defect chalcopyrite CdIn2Te4 (I-4)
functional: r²SCAN and r²SCAN+rVV10
remark: signs depend on the cell's orientation
electro-optic tensor element r$_{41}$: -6.03 pm/V
electro-optic tensor element r$_{63}$: -5.73 pm/V
electro-optic tensor element r$_{51}$: 1.22 pm/V
electro-optic tensor element r$_{13}$: 1.05 pm/V

Cu$_2$SiSe$_2$S (Cmc2$_1$)
functional: DFT (r2SCAN)
remark: signs depend on the cell's orientation
electro-optic tensor element r$_{51}$: 2.08 pm/V
electro-optic tensor element r$_{42}$: 1.74 pm/V
electro-optic tensor element r$_{13}$: 1.55 pm/V
electro-optic tensor element r$_{33}$: -1.53 pm/V
electro-optic tensor element r$_{23}$: 1.42 pm/V

La2ZnTi3O10 (I-4m2)
functional: DFT (r2SCAN)
remark: signs depend on the cell's orientation
electro-optic tensor element r$_{13}$: -1.28 pm/V
electro-optic tensor element r$_{51}$: 0.83 pm/V

tellurium(IV) oxide (C2)
functional: DFT (r2SCAN)
remark: signs depend on the cell's orientation
electro-optic tensor element r$_{12}$: -2.99 pm/V
electro-optic tensor element r$_{52}$: -1.97 pm/V

lutetium yttrium oxide Lu$_5$Y$_3$O$_{12}$ (I2$_1$2$_1$2$_1$)
functional: DFT (r2SCAN)
remark: signs depend on the cell's orientation
electro-optic tensor element r$_{41}$: -0.14 pm/V
electro-optic tensor element r$_{63}$: -0.08 pm/V
electro-optic tensor element r$_{52}$: -0.07 pm/V

ZnIn2GeN4 (I-42m)
functional: DFT (r2SCAN)
remark: signs depend on the cell's orientation
electro-optic tensor element r$_{63}$: -1.71 pm/V
electro-optic tensor element r$_{41}$: -1.22 pm/V

CdP2 (I4122)
functional: DFT (r2SCAN)
remark: signs depend on the cell's orientation
electro-optic tensor element r$_{41}$: 0.00 pm/V

Zn$_2$OS (I$\bar{4}$2d)
functional: DFT (r2SCAN)
remark: signs depend on the cell's orientation
electro-optic tensor element r$_{41}$: -0.59 pm/V
electro-optic tensor element r$_{63}$: -0.53 pm/V

tantalum manganese iron germanide TaMnFeGe (F$\bar{4}$3m)
functional: DFT (r2SCAN)
remark: signs depend on the cell's orientation
electro-optic tensor element r$_{41}$: -0.14 pm/V

CaZnSiO4·H2O (Cc)
functional: DFT (r2SCAN)
remark: signs depend on the cell's orientation
electro-optic tensor element r$_{23}$: 1.04 pm/V
electro-optic tensor element r$_{51}$: -0.82 pm/V
electro-optic tensor element r$_{11}$: -0.78 pm/V
electro-optic tensor element r$_{13}$: -0.70 pm/V
electro-optic tensor element r$_{42}$: 0.64 pm/V
electro-optic tensor element r$_{62}$: -0.46 pm/V

Ca$_8$N$_4$S (F$\bar{4}$3m)
functional: DFT (r2SCAN)
remark: signs depend on the cell's orientation
electro-optic tensor element r$_{41}$: 2.65 pm/V

rubidium vanadium oxide Rb$_3$V$_5$O$_{14}$ (P31m)
functional: DFT (r2SCAN)
remark: signs depend on the cell's orientation
electro-optic tensor element r$_{51}$: 14.7 pm/V
electro-optic tensor element r$_{13}$: 3.81 pm/V
electro-optic tensor element r$_{11}$: -2.35 pm/V
electro-optic tensor element r$_{33}$: -1.45 pm/V